Simulation summary

Ga11CrSe30 (P1)
functional: r2SCAN+rVV10
bulk modulus: 21 GPa

K2Sn2Se5 (C2/c)
functional: r2SCAN+rVV10
bulk modulus: 26 GPa

NaYbS2 (R-3m)
functional: r2SCAN+rVV10
bulk modulus: 51 GPa

Sc3Bi2Te (C2/m)
functional: r2SCAN+rVV10
bulk modulus: 67 GPa

Sr3AlGe2 (Pnma)
functional: r2SCAN meta-GGA
bulk modulus: 35 GPa

LuTiSb (I4/mmm)
functional: r2SCAN meta-GGA
bulk modulus: 82 GPa

SiSe2 (silicon diselenide) (P21/c)
functional: r2SCAN+rVV10
bulk modulus: 15 GPa

HfTa2C3 (P-3m1)
functional: r2SCAN meta-GGA
bulk modulus: 308 GPa

BaCaPb (Pnma)
functional: r2SCAN meta-GGA
bulk modulus: 28 GPa

Y3BiTe2 (Immm)
functional: r2SCAN+rVV10
bulk modulus: 65 GPa

Sr3Fe2O5 (Immm)
functional: r2SCAN+rVV10
bulk modulus: 113 GPa

NaZr3Te6 (P-3m1)
functional: r2SCAN+rVV10
bulk modulus: 33 GPa

TiRhAs (Pnma)
functional: r2SCAN meta-GGA
bulk modulus: 194 GPa

La3InTe6 (Pnnm)
functional: r2SCAN meta-GGA
bulk modulus: 48 GPa

Nd2BiO (P4/nmm)
functional: r2SCAN meta-GGA
bulk modulus: 79 GPa

Bi3SbTe6 (R3m)
functional: r2SCAN+rVV10
bulk modulus: 30 GPa

Ba3Mn2O8 (barium manganate(V)) (R-3m)
functional: r2SCAN+rVV10
bulk modulus: 84 GPa

Ti3CN2 (P-3m1)
functional: r2SCAN meta-GGA
bulk modulus: 285 GPa

Fe5Ni6Ge (Immm)
functional: r2SCAN meta-GGA
bulk modulus: 183 GPa

alpha-quartz silica (P3121)
functional: r2SCAN meta-GGA
bulk modulus: 38 GPa
experiment: bulk modulus 38 GPa (trigonal, polycrystal, 293 K)

NbTeSe (R3m)
functional: r2SCAN+D4
bulk modulus: 37 GPa

YMg4Rh (Pmma)
functional: r2SCAN+rVV10
bulk modulus: 55 GPa

CeMg2Ni9 (R-3m)
functional: r2SCAN meta-GGA
bulk modulus: 148 GPa

Zr2CSe MAX phase (P63/mmc)
functional: GGA-PBEsol
bulk modulus: 167 GPa